DFT results

According to DFT-r2SCAN, an O atom (bonded to 1 Ga and 3 Zn; 3.74 Å from the defect) at interstitial H (charge -1; as a hydroxyl; nearest metals Zn at 2.4 Å, Zn at 2.4 Å, Zn at 2.5 Å, Zn at 2.8 Å and In at 2.9 Å) in non-crystalline In–Ga–Zn oxide with [In]:[Ga]:[Zn] = 1:1:2 (remark: such values missed their lab check; a learned potential made the glass; it may ionize in a larger cell; metals trap two of the electrons, and in HSE06 such forms are almost never as stable as charge +1; includes a lasting rearrangement of the glass) has a ¹⁷O quadrupole coupling constant (C_Q) of -1.97 MHz and a quadrupolar asymmetry parameter ηQ of 0.71.
According to LAK on r2SCAN geometries, an O atom (bonded to 2 In and 1 Zn; 2.96 Å from the defect) at an O vacancy holding one H (charge +1; as H on metal; the missing O was bonded to 3 In and 1 Zn; nearest metals In at 2.1 Å, In at 2.2 Å, Zn at 2.6 Å, In at 2.7 Å and Zn at 2.9 Å) in non-crystalline In–Ga–Zn oxide with [In]:[Ga]:[Zn] = 3:1:1 (remark: such values missed their lab check; a learned potential made the glass) has a ¹⁷O quadrupole coupling constant (C_Q) of 4.16 MHz.
According to LAK on r2SCAN geometries, an O atom (bonded to 3 In and 1 Zn; 3.76 Å from the defect) at an O vacancy holding two H (charge 0; as two H on metals; the missing O was bonded to 3 In; nearest metals In at 1.8 Å, In at 2.3 Å, In at 2.4 Å, In at 3.1 Å and In at 3.3 Å) in amorphous indium zinc oxide with an atomic In:Zn ratio of 5:1 (remark: such values missed their lab check; a learned potential made the glass) has a ¹⁷O quadrupole coupling constant (C_Q) of -3.73 MHz.
At the DFT-r2SCAN level, an O atom (bonded to 2 Ga and 1 Zn at 1.84 to 2.02 Å) in amorphous gallium zinc oxide with an atomic Ga:Zn ratio of 2:1 (defect-free, quenched sample 7) (remark: such values missed their lab check; a learned potential made the glass) shows a ¹⁷O quadrupole coupling constant (C_Q) of 6.27 MHz and a quadrupolar asymmetry parameter ηQ of 0.41.
According to DFT-r2SCAN, an O atom (bonded to 2 In and 2 Zn; to 1 In and 3 Zn without the defect; 2.99 Å from the defect) at an O vacancy holding two H (charge +2; as one H on metal and a hydroxyl; the missing O was bonded to 4 Zn; nearest metals Zn at 1.9 Å, Zn at 1.9 Å, Zn at 2.1 Å, Zn at 3.2 Å and Zn at 3.4 Å) in amorphous In-Zn oxide (In:Zn = 1:3) (remark: such values missed their lab check; a learned potential made the glass; the sign means little, as η is near 1) has a ¹⁷O quadrupole coupling constant (C_Q) of -1.25 MHz and a quadrupolar asymmetry parameter ηQ of 0.92.
According to LAK on r2SCAN geometries, an O atom (bonded to 2 In and 1 Ga; 3.94 Å from the defect) at an O vacancy holding one H (charge +1; as H on metal; the missing O was bonded to 4 In; nearest metals In at 2.1 Å, In at 2.1 Å, In at 2.4 Å, In at 2.5 Å and Ga at 3.4 Å) in amorphous indium gallium oxide with an atomic In:Ga ratio of 2:1 (remark: such values missed their lab check; a learned potential made the glass) has a ¹⁷O quadrupole coupling constant (C_Q) of 4.93 MHz.
At the DFT-r2SCAN level, an O atom (bonded to 3 Ga at 1.87 to 1.92 Å) in amorphous Ga2O3 (defect-free, quenched sample 7) (remark: such values missed their lab check; a learned potential made the glass) shows a ¹⁷O quadrupole coupling constant (C_Q) of 5.73 MHz and a quadrupolar asymmetry parameter ηQ of 0.46.
At the LAK on r2SCAN geometries level, an O atom (bonded to 2 Ga and 2 Zn; 2.75 Å from the defect) at an O vacancy (charge +2; the missing O was bonded to 1 Ga and 2 Zn; nearest metals Zn at 2.1 Å, Ga at 2.1 Å, Zn at 2.9 Å, In at 2.9 Å and Ga at 3.1 Å) in a-InGaZnO4 (cooling rate 3 K/ps) (remark: such values missed their lab check; a learned potential made the glass; includes a lasting rearrangement of the glass) shows a ¹⁷O quadrupole coupling constant (C_Q) of -2.32 MHz.